Mo (molybdenum) in Im$\bar{3}$m, substitutional Mn-Mn pair on Mo sites, 108-site supercell, r = 3.11 Å, lattice-site spacing 3.15 Å, 4 shared neighbours of the host, ↑↑ moments by PBEsol on rescaled r2SCAN geometries (remark: the same calculation in r2SCAN missed its lab check on indium's pairs in Cu and Ag; the functionals find different magnetic states) -> binding energy (positive for attraction) -0.024 eV
the aqueous cleavage of the Si-N bond of SiF3-NHSiF3 (a cluster model of silicon nitride) by OH⁻, 3 further explicit waters, etchant at 1 mol/L, associative path by r2SCAN-D4/SMD//B3LYP-D4 (remark: this method missed its lab check) -> ΔG$_{RC}$ relative to isolated reactants (T = 25 °C) -35.7 kJ/mol, relative Gibbs free energy of TS1 (Si-O bond forming and 2 H transfers, 25 °C, separated reactants set to zero) -6.5 kJ/mol, ΔG(INT1, adduct) at 25 °C relative to separated reactants -99.0 kJ/mol, ΔG(separated reactants → adduct Int2) at 25 °C -60.6 kJ/mol, Gibbs free energy at 25 °C of the 3rd activated complex (Si-N bond scission plus 2 hydrogen transfers) minus that of the isolated reactants -27.5 kJ/mol, Gibbs free energy of the product complex relative to the separated reactants at 25 °C -112.2 kJ/mol
an antiparallel bilayer of CdCl2 in AbC AcB stacking, sites lettered from the bottom, anions in capitals by optB86b-vdW (remark: not checked against measurements) -> interlayer distance between facing atomic planes 2.957 Å, potential step (top vacuum minus bottom vacuum) -6.7 mV, interlayer shear mode frequency in the rigid-layer approximation 16.6 1/cm, layer-breathing phonon frequency with the layers treated as rigid 32.0 1/cm, difference in mean electrostatic potential at the atomic sites (upper layer minus lower) -6.8 mV
hydroxylated wurtzite ZnO(0001), with 5.6 bridging OH per nm², reaction OH* + phenol → OPh* + H2O (surface group's replacement), 1.08 nm² cell by ωB97M-V//r2SCAN+rVV10 (remark: not checked against measurements; the polar slab has an unscreened field) -> pre-reaction adsorption energy, negative when bound -0.98 eV, overall reaction energy at the best site found, separated reactants to separated products -0.57 eV
bare TiO$_2$ anatase (101) surface, F atom (bonded to Ti of the surface) of reacted SiF4 (split into F3Si (on O and Ti) and F (on Ti)), at a coverage of 0.86/nm² by HSE06 ΔSCF on r2SCAN+rVV10 geometries (remark: not checked against measurements; other products may be lower) -> F 1s binding energy shift relative to F bonded to Si in gas-phase SiF$_4$ -5.19 eV
free-standing (101) slab of tetragonal (P42/nmc) ZrO$_2$ with 6 cation layers, indexed on a 3.6 × 3.6 × 5.2 Å cell, bare, doped with 1 N for O and 1 F for O per 45 Å² cell, dopants in the outermost cation layer by LDA on r2SCAN+rVV10 geometries (remark: not checked against measurements) -> solution energy of N taking up HF and NH$_3$ and giving off H$_2$O 0.880 eV per N, dopant-induced shift in the vacuum-level step ΔE$_{vac}$ (dopant side minus far side) -0.21 eV
amorphous In-Ga oxide (In:Ga = 1:5), Ga atom (bonded to 4 O; to 5 O without the defect; 3.97 Å from the defect) at an O vacancy (charge +2; the missing O was bonded to 3 Ga; nearest metals Ga at 2.1 Å, Ga at 2.4 Å, Ga at 3.0 Å, Ga at 3.1 Å and Ga at 3.6 Å) by r²SCAN (remark: such values missed their lab check; a learned potential made the glass; includes a lasting rearrangement of the glass) -> ⁷¹Ga quadrupole coupling constant (C_Q) 26.7 MHz, η$_Q$ 0.47
fluorinated monoclinic HfO2(-111), with 18.3 F per nm², F atom (bonded to W; F-W 1.83 Å; one of 4 alike) of intact adsorbed WF6, coverage 0.76 per nm² by HSE06 ΔSCF on r2SCAN+rVV10 geometries (remark: its lab check passed, but had no case like this; the surface is metastable, as it has a lower form; a bond of the surface opens) -> F 1s binding energy (referenced to the vacuum level of the adsorbate-free surface, calibrated to one measured line) 693.36 eV
near-interface O vacancy with both H and F added, for a-Al$_2$O$_3$ on a-SiO$_2$, z = 0.6 Å into amorphous Al$_2$O$_3$, with z = 0 at interface 1 by r²SCAN (remark: one site in one model; a lower structure may be missing; includes a wider rearrangement of the stack; not checked against measurements) -> energy released on binding free H and F atoms, with the system held at charge +2 throughout 8.51 eV, ΔE$_b$ (positive if bound) vs. free H and F atoms, E$_F$ = E$_v$ of amorphous Al$_2$O$_3$ 8.51 eV
reaction Ni(CH2CHCH2)(Cp)* → Ni(cyclo[CCHCHCHCH])(CH2CHCH2)* + H* on Ni/Si-terminated NiSi(111) precovered with 4.3 I per nm², simulation cell of 1.16 nm² in the surface plane by RPBE//rev-vdW-DF2 (remark: the layer rearranges into a higher form than its reference, and a lower one may exist; the barrier may be too high, as the path starts above the reactants' lowest state; the reactant is unbound in this method, so this means little) -> E$_a$ from the adsorbed reactant 1.07 eV
the reaction Si3H8* → SiH3SiH2SiH2* + H* on Si-terminated TaSi2(10-12) precovered with 15.7 F per nm², 1.53 nm² cell by RPBE//rev-vdW-DF2 (remark: the layer has a lower arrangement that the search missed; the surface itself rearranges; counts from the reactant's rearranged layer; the search may have missed a lower arrangement of the layer; may include a further rebuilding of the surface) -> energy of the activated complex relative to the reactant in the gas phase 1.64 eV
(2×1)-reconstructed Ge(100) carrying one I on every dimer atom, etch step (*Ge)2(*GeI)GeI + Cl2(g) → (*Ge)2GeICl + *GeICl (Cl2 breaking the Ge-Ge dimer bond), lateral cell area of 1.28 nm² by rev-vdW-DF2//r2SCAN+rVV10 (remark: not checked against measurements) -> binding energy of the reactant on the surface before reaction (negative if bound) -0.27 eV, ΔE$_{rxn}$ (separated reactants → product) -0.51 eV, ΔE$_{rxn}$ (separated reactants → product, most favourable site found) -0.81 eV